- ordered Sn0.5Ge0.5F2 in Aem2, no. 39: derived from HSE06, and from the study of self-trapping (r2SCAN+rVV10, with the carrier's self-interaction removed), with any spin-orbit correction computed separation of the self-trapped hole level from the CBM (any SOC correction included in the gap) 1.97 eV
- Cs8HN21O in Pmm2, no. 25: derived from HSE06, and from the study of self-trapping (r2SCAN, with the carrier's self-interaction removed), with any spin-orbit correction computed separation of the self-trapped hole level from the CBM (any SOC correction included in the gap) 2.54 eV
- K3O5Re in P3_121, no. 152: derived from HSE06, and from the study of self-trapping (r2SCAN, with the carrier's self-interaction removed), with any spin-orbit correction computed separation of the self-trapped hole level from the CBM (any SOC correction included in the gap) 1.20 eV
- Ge3O9Sb2 in P6_3/m, no. 176: derived from HSE06, and from the study of self-trapping (r2SCAN+rVV10, with the carrier's self-interaction removed), with any spin-orbit correction computed separation of the self-trapped hole level from the CBM (any SOC correction included in the gap) 3.74 eV
- KNa3Sn4O4F12 in Pmc21: derived from HSE06, and from the study of self-trapping (r2SCAN, with the carrier's self-interaction removed), with any spin-orbit correction computed separation of the self-trapped hole level from the CBM (any SOC correction included in the gap) 1.60 eV
- GaNa3O5Si in Pna2_1, no. 33: derived from HSE06, and from the study of self-trapping (r2SCAN, with the carrier's self-interaction removed), with any spin-orbit correction computed separation of the self-trapped hole level from the CBM (any SOC correction included in the gap) 2.55 eV
- RbHTe2O6F2 in P1: derived from HSE06, and from the study of self-trapping (r2SCAN+rVV10, with the carrier's self-interaction removed), with any spin-orbit correction computed separation of the self-trapped hole level from the CBM (any SOC correction included in the gap) 1.53 eV
- Cl3FGa4H8O8 in P1, no. 1: derived from HSE06, and from the study of self-trapping (r2SCAN, with the carrier's self-interaction removed), with any spin-orbit correction computed separation of the self-trapped hole level from the CBM (any SOC correction included in the gap) 1.31 eV
- (VO)2(SeO3)3 in P21/c: derived from HSE06, and from the study of self-trapping (r2SCAN, with the carrier's self-interaction removed), with any spin-orbit correction computed separation of the self-trapped hole level from the CBM (any SOC correction included in the gap) 1.65 eV
- Dy2O4 in C2/m, no. 12: derived from HSE06, and from the study of self-trapping (r2SCAN, with the carrier's self-interaction removed), with any spin-orbit correction (remark: 4f levels left out) computed separation of the self-trapped hole level from the CBM (any SOC correction included in the gap) 3.55 eV
- F30H11LiN6Sc12 in P1, no. 1: derived from HSE06, and from the study of self-trapping (r2SCAN, with the carrier's self-interaction removed), with any spin-orbit correction computed separation of the self-trapped hole level from the CBM (any SOC correction included in the gap) 2.01 eV
- AuNa23O36Si12 in P1, no. 1: derived from HSE06, and from the study of self-trapping (r2SCAN, with the carrier's self-interaction removed), with any spin-orbit correction computed separation of the self-trapped hole level from the CBM (any SOC correction included in the gap) 1.53 eV
- BeH4K2 in Pnma, no. 62: derived from HSE06, and from the study of self-trapping (r2SCAN, with the carrier's self-interaction removed), with any spin-orbit correction computed separation of the self-trapped hole level from the CBM (any SOC correction included in the gap) 2.39 eV
- orthorhombic CaN2Si: derived from HSE06, and from the study of self-trapping (r2SCAN+rVV10, with the carrier's self-interaction removed), with any spin-orbit correction computed separation of the self-trapped hole level from the CBM (any SOC correction included in the gap) 4.13 eV
- Na2SbOF5 in Pmn21: derived from HSE06, and from the study of self-trapping (r2SCAN+rVV10, with the carrier's self-interaction removed), with any spin-orbit correction computed separation of the self-trapped hole level from the CBM (any SOC correction included in the gap) 1.68 eV
- Bi2O11S3 in Cc, no. 9: derived from HSE06, and from the study of self-trapping (r2SCAN, with the carrier's self-interaction removed), with any spin-orbit correction computed separation of the self-trapped hole level from the CBM (any SOC correction included in the gap) 1.03 eV